1. NbFr2SeI5 (space group I4mm): revM06 calculated band gap E_g 3.17 eV
2. LiFrS (space group Cmcm): DD-r2SCANH calculated minimum vertical band gap 4.054 eV
3. Al2PBi (space group I-42d): DFT-HSE06 calculated band gap E_g 1.46 eV
4. Zn3HgSSe2Te (space group Pmm2): Stillinger-Weber (force field) B_0 72 GPa
5. MgCd5Se3Te3 (space group P3m1): DFT-HSE06 (remark: doubtful: it includes the strain energy of another functional's geometry) ΔH_f -0.74 eV per atom
6. Ti2Ru3Sn (space group P-3m1): DFT-HSE06 average electron effective mass 0.72 m0
7. Li4Sr3SnPbN6 (space group Cm): DFT-PBEsol softest optical mode frequency at q = 0 (negative if unstable) -39.64 cm⁻¹
8. Fe3Al (space group Fm-3m), +2.4% biaxial strain in the (111) plane: MEAM (force field) (remark: without LO-TO splitting) highest-frequency Γ mode without LO–TO splitting 350 cm⁻¹